crystal, case, theory, remark, length of the shortest indium–phosphorus bond [angstrom], longest In-P bond distance [angstrom], d(In–N_ads) [angstrom]
bare InP(110), "surface In atom (bonded to 3 P, and to N of the adsorbate; 0.1 Å below the adsorbate-free surface's top heavy atom) beside the adsorbed product of the step SiMe3(NMe2) → SiMe3* + NMe2*, coverage 0.68 per nm²", r²SCAN+rVV10, the product may have lower forms, 2.53, 2.64, 2.08